DFT results

crystal	space group	system	theory	remark	result
AlHBr* → AlH* + Br* on Mo(110)	-	-	optB88-vdW//rev-vdW-DF2	the same calculation in rev-vdW-DF2 missed its lab check; a bond is so stretched that an adsorbate may be little more than its pieces; no saddle, as the path falls straight to the products	energy of the proposed path's top above the adsorbed reactant 0.04 eV
amorphous oxide with a metal composition of In:Ga:Zn = 1:3:2	-	Ga atom (bonded to 4 O; 3.52 Å from the defect) at an O vacancy holding one H (charge -1; as H on metal; the missing O was bonded to 2 In and 1 Ga; nearest metals In at 1.4 Å, In at 1.8 Å, Ga at 2.3 Å, Zn at 3.4 Å and Zn at 3.4 Å)	HSE06 on r²SCAN geometries	such values missed their lab check; a learned potential made the glass; metals trap two of the electrons, and in HSE06 such forms are almost never as stable as charge +1	quadrupole coupling C_Q of ⁷¹Ga 8.6 MHz
elementary step HCHO* + * → HCO* + H* on θ-CuAl2(001) with Al termination	-	-	optB88-vdW//rev-vdW-DF2	the same calculation in rev-vdW-DF2 missed its lab check	activation barrier from the adsorbed reactant 1.53 eV; energy of the transition state relative to the gas-phase reactant -1.09 eV
clean (110)-oriented RuAl surface	-	surface Ru atom (bonded to 6 Al and 4 Ru, and to N of the adsorbate; level with the adsorbate-free surface's top heavy atom; one of 2 alike) beside intact adsorbed NH, coverage 1.00 × 10¹⁴ cm⁻²	r²SCAN+rVV10	-	shortest bond length Ru-Al 2.53 Å; longest bond length Ru-Al 2.75 Å; shortest bond length Ru-Ru 2.93 Å; longest bond length Ru-Ru 3.01 Å; bond length Ru-N (to the adsorbate) 2.02 Å
second transition state in the aqueous oxidation of the Si-Si bond of Si(SiH3)(NH2)(OH)-SiH3 (a cluster model of silicon with nitrogen) by HO2⁻	-	3 further explicit waters, etchant at 1 mol/L, multistep oxidation; at this point: Si-O forms, Si-Si breaks, O-O breaks and H transfer	B3LYP-D4/C-PCM	-	Si-Si distance (bond to the leaving group) 2.450 Å; magnitude of the imaginary frequency 350 cm-1
CHCHC* + O* → CCHC* + OH* step on the (211) surface of Rh	-	-	RPBE//rev-vdW-DF2	not checked against measurements	reaction energy (each species adsorbed separately) 0.36 eV
α-quartz silicon dioxide	P3221	complex of B substituting for Si and C substituting for Si, lowest-energy configuration for each charge state	HSE06	the pair may not be bound; not checked against measurements	change in formation energy at a hydrostatic volume change of -1.5% (charge -1, Fermi level at the valence band top) -158 meV; change in formation energy at a hydrostatic volume change of +1.5% (charge -1, Fermi level at the valence band top) 158 meV; change in formation energy at -2% biaxial strain in the (001) plane (charge -1, Fermi level at the valence band top) -350 meV; change in formation energy at +2% biaxial strain in the (001) plane (charge -1, Fermi level at the valence band top) 355 meV; change in formation energy at -1% strain under uniaxial stress along [100] in the most favourable orientation (charge -1, Fermi level at the valence band top) -112 meV; change in formation energy at +1% strain under uniaxial stress along [100] in the most favourable orientation (charge -1, Fermi level at the valence band top) 53 meV
pristine (100) facet of Cu	-	ordered monolayer of the phosphonic acid C4H11O3P (R-PO(OH)2 → RPO3H* + ½ H2, R = butyl), coverage 5.26 molecules nm⁻², 2 per surface cell	optB88-vdW on rev-vdW-DF2 geometries	this kind of calculation missed its lab check; such changes were mostly too negative; noisy by about 0.05 eV; a proton has passed between the heads, so the equation gives their average form	change in work function on coating -0.83 eV
amorphous oxide with a metal composition of In:Ga:Zn = 1:3:6	-	Zn atom (bonded to 4 O; 3.54 Å from the defect) at interstitial H (charge -1; as H on metal; nearest metals Zn at 1.7 Å, In at 1.8 Å, In at 2.7 Å, Zn at 3.3 Å and In at 3.4 Å)	HSE06 on r²SCAN geometries	such values missed their lab check; a learned potential made the glass; usually not the lowest form at this charge	quadrupole coupling C_Q of ⁶⁷Zn -12.7 MHz
Si(111), with one H on each top Si atom	-	etch step (*Si)SiF3 + HF(g) → *SiH + SiF4(g) (HF breaking the last Si-Si back bond), 1.15 nm² cell	transition-state theory on RPBE//r²SCAN+rVV10	r2SCAN+rVV10 missed its lab check on barriers	log10 of the rate of crossing the barrier in s⁻¹ (from the gas at 1 Torr, per free site, 25 °C) -23.8; log10 of the rate of crossing the barrier in s⁻¹ (from the gas at 1 Torr, per free site, 250 °C) -12.5; log10 of the rate of crossing the barrier in s⁻¹ (from the gas at 1 Torr, per free site, 600 °C) -6.4
clean (0001) surface of ruthenium	-	reaction AcOH → C2H3O2* + H* (by C-H scission; AcOH = acetic acid), slab cell with a surface area of 1.01 nm²	r²SCAN+rVV10	this method missed its lab check on barriers	activation barrier (from the adsorbed state) 0.37 eV; transition-state energy (relative to the separated reactants) -0.73 eV
bare amorphous InGaZnO4	-	S atom (in SH; bonded to H, and to 2 Zn of the surface) of reacted H2S (split into SH (on Zn) and H (on O)), coverage 0.86 per nm²	PBEsol ΔSCF on r²SCAN+rVV10 geometries	not checked against measurements; one small patch, and a learned potential made the glass; other products may be lower	core-level S 2p3/2 binding-energy shift (relative to S bonded to 2 H in gaseous H2S) -1.56 eV
NaSn2As2	R-3m	relaxed using the r2SCAN functional	r2SCAN	without dispersion, so weakly bound layers or chains may lie too far apart	ballistic conductance per area (across the (0001) plane) 0.157 ×10¹⁵ S/m²; ballistic conductance per area (across the (10-10) plane) 0.236 ×10¹⁵ S/m²; ballistic conductance per area (across the (11-20) plane) 0.240 ×10¹⁵ S/m²; ballistic conductance per area (across the (10-11) plane) 0.233 ×10¹⁵ S/m²
the reaction CH2CHCH* → CHCHCH* + H* on Si-terminated CoSi2(111)	-	-	harmonic transition-state theory on optB88-vdW//rev-vdW-DF2	the same calculation in rev-vdW-DF2 missed its lab check on barriers	log10 of the forward rate constant in s⁻¹ (200 °C) 8.3; log10 of the forward rate constant in s⁻¹ (300 °C) 9.2; log10 of the forward rate constant in s⁻¹ (400 °C) 9.8; log10 of the backward rate constant in s⁻¹ (300 °C, per site at unit coverages) 8.9
gas-phase dissociative ionization e⁻ + Mo(NtBu)2(NMe2)2 → Mo(NtBu)2(NMe2)⁺ + NMe2 + 2 e⁻	-	-	B2GP-PLYP-D3(BJ)//ωB97X-D3(BJ)	not checked against measurements	thermochemical threshold energy at 0 K 9.39 eV
amorphous oxide with a metal composition of In:Ga:Zn = 5:1:6	-	O atom (bonded to 2 In and 1 Zn at 1.94 to 2.20 Å), non-defective cell, melt-quench realization 1	LAK on r²SCAN geometries	such values missed their lab check; a learned potential made the glass; the sign means little, as η is near 1	quadrupole coupling C_Q of ¹⁷O 3.16 MHz
zirconium dioxide	Pca21	N substituting for O, at the 4a Wyckoff position with 3 Zr + 1 O neighbours, average distance 2.23 Å	HSE06	a charge may not be stable; the host's gap may be too narrow; not checked against measurements	transition level above valence band (+3/+2) 1.76 eV; transition level below conduction band (+3/+2) 3.77 eV; transition level above valence band (+2/+1) 1.81 eV; transition level below conduction band (+2/+1) 3.72 eV; transition level above valence band (+1/0) 2.02 eV; transition level below conduction band (+1/0) 3.50 eV
gaseous CoBr2⁺	-	quintet, cation of: cobalt dibromide	B2GP-PLYP-D3(BJ)//ωB97X-D3(BJ)	the triplet is spin-contaminated, so the true gap may differ much; a ground state's spin is unsure	electronic energy of the triplet relative to the quintet 0.52 eV
cubic scandia	-	Cr at an interstitial site	DD-RSH-CAM	a lower state may be missing; a further charge may be stable; this method missed its lab check	lowest stable charge 0.00 e
gaseous W(C2H4)(CO)5	-	name: pentacarbonyl(ethylene)tungsten	B2GP-PLYP-D3(BJ)//ωB97X-D3(BJ)	not checked against measurements; the ion is at best metastable	adiabatic electron affinity 0.26 eV; anion vertical detachment energy 0.83 eV
baddeleyite-type hafnia	-	S substituting for O, O site type: 3 × Hf at mean 2.08 Å, spin polarization 1 μB at q = +3 and 0 μB at q = +2	DD-r²SCAN	it has rearranged away from the named sites; one charge is never the lowest (negative U); such values missed their lab check	relaxation energy (charge +3, from the geometry of charge +2) 1.22 eV; Huang Rhys factor (charge +3, from the geometry of charge +2) 29; effective phonon energy (charge +3, along the +3/+2 configuration coordinate) 36 meV; relaxation energy (charge +2, from the geometry of charge +3) 1.62 eV; Huang Rhys factor (charge +2, from the geometry of charge +3) 50; effective phonon energy (charge +2, along the +3/+2 configuration coordinate) 29 meV
reaction [Sn(OH)6]²⁻ + C2H2O4 ⇌ [Sn(C2O4)(OH)4]²⁻ + 2 H2O in aqueous solution	-	ligand, in any protonation state: oxalate	ωB97M-V/SMD//B3LYP-D4 with no outer waters	not checked against measurements, and ωB97M-V/SMD's mean absolute error on binding constants is 8.1 log units	log10 of the equilibrium constant at 25 °C 23.4; standard Gibbs energy of reaction at 25 °C -133.6 kJ/mol
clean TiN (100) facet	-	reaction MoCl5 → MoCl4* + Cl* at a full inhibitor layer of HCOOH (bound by HCOOH → CHO2* + ½ H2; 5.6 per nm²), slab cell with a surface area of 1.78 nm²	rev-vdW-DF2//r²SCAN+rVV10	not checked against measurements; a product has no bond to the surface, and might desorb; its electronic state is in doubt	reaction energy (from the separated reactants to the adsorbed products) 0.68 eV
nitrogen substituting for oxygen in amorphous In2O3	-	E_F = E_C, relative to ½N2 and ½O2, O site with In neighbors at 2.06, 2.08, 2.19 and 2.24 Å in the pristine host	HISS	a learned potential made the glass; not checked against measurements, and a related check on crystals missed; one site in one model	formation energy (charge +1) 6.15 eV; formation energy (charge -1) 4.22 eV
gaseous Si(NEtMe)(OMe)2	-	name: (ethylmethylamido)dimethoxosilicon	binary-encounter-Bethe (BEB) theory on Hartree-Fock orbitals with an ωB97M-V threshold	not checked against measurements	total electron-impact ionization cross section at 8 eV 0.149 Å²; total electron-impact ionization cross section at 10 eV 0.474 Å²; total electron-impact ionization cross section at 12 eV 0.935 Å²; total electron-impact ionization cross section at 15 eV 2.40 Å²; total electron-impact ionization cross section at 20 eV 6.50 Å²; total electron-impact ionization cross section at 30 eV 13.4 Å²
zincblende cadmium sulphide	F-43m	C at an interstitial site	HSE06	a lower state may be missing; this method missed its lab check	lowest stable charge 0.00 e
neutral P atom interacting with a neutral Lu atom in vacuum	-	lowest-energy state found, with respect to the isolated atoms	scalar-relativistic CCSD(T)	not checked against measurements	interaction energy (1 Å apart) 120.7 eV; interaction energy (1.1 Å apart) 76.70 eV; interaction energy (1.2 Å apart) 48.73 eV; interaction energy (1.3 Å apart) 31.24 eV; interaction energy (1.5 Å apart) 12.98 eV; interaction energy (1.6 Å apart) 7.914 eV
amorphous oxide with a metal composition of In:Ga:Zn = 2:1:1	-	In atom (bonded to 5 O; to 6 O without the defect; 2.60 Å from the defect) at interstitial H (charge -1; as H on metal; nearest metals Zn at 1.7 Å, In at 1.9 Å, In at 2.6 Å, Zn at 2.7 Å and In at 3.0 Å)	r2SCAN	such values missed their lab check, which had only other elements; a learned potential made the glass; usually not the lowest form at this charge	quadrupole coupling C_Q of ¹¹⁵In -257 MHz; field-gradient asymmetry η 0.73
rutile SnO2	P42/mnm	vacancy of Sn next to interstitial H, charge -2, spin 1/2, about C1 symmetry, nucleus: Sn with 6 O at 1.94 to 2.13 Å, 2.1 Å from the atom with the most spin	PBEsol on HSE06 geometries	the isotropic part lacks core polarization	isotropic ¹¹⁹Sn hyperfine coupling a 206 MHz; axial ¹¹⁹Sn hyperfine coupling b (A∥ = a + 2b) 4.66 MHz
niobium metal	Im-3m	under uniaxial tension along [110], all other stress components relaxed	r2SCAN	the structure may change to another form before the highest stress; past the first instability in r2SCAN	strain energy (at 15% tensile strain) 96.1 meV/atom; strain energy (at 17.5% tensile strain) 139.2 meV/atom; strain energy (at 20% tensile strain) 189.4 meV/atom; strain energy (at 22.5% tensile strain) 245.7 meV/atom; strain energy (at 25% tensile strain) 306.2 meV/atom; strain energy (at 27.5% tensile strain) 370.1 meV/atom
bare C54-TiSi2(001)	-	reaction Mo(NtBu)2(NMe2)2 → Mo(NtBu)2(NMe2)* + NMe2* (Mo(NtBu)2(NMe2)2 = bis(tert-butylimido)bis(dimethylamido)molybdenum), 1.57 nm² cell, gas at 10 Pa	transition-state theory on rev-vdW-DF2//r²SCAN+rVV10	this method missed its lab check on sticking probabilities; an upper limit; includes a rearrangement of the surface; no saddle was found; other bonds change too; the adsorbed molecule has a nearly broken bond; the slab has a lower form	log10 of the net rate per site in s⁻¹, ignoring competing reactions (150 °C) 4.2; log10 of the net rate per site in s⁻¹, ignoring competing reactions (250 °C) 4.1; log10 of the net rate per site in s⁻¹, ignoring competing reactions (350 °C) 4.1; log10 of the net rate per site in s⁻¹, ignoring competing reactions (450 °C) 4.0
Si–N scission by H3PO4(aq) at Si(NH2)2-NH in cyclo-Si(NH2)2NH(SiH2NH) (Si3N4 cluster model)	-	with 3 extra explicit water molecules and 1 M etchant, via an associative route	ωB97M-V/C-PCM//B3LYP-D4	this method missed its lab check; ωB97M-V's Si-N barriers are far below those from measured etch rates	Gibbs energy barrier at 25 °C (largest rise from the reactants or any minimum reached first) 16.4 kJ/mol; log10 of the Eyring rate per bond in s⁻¹ (25 °C, 1 mol/L of etchant) 9.9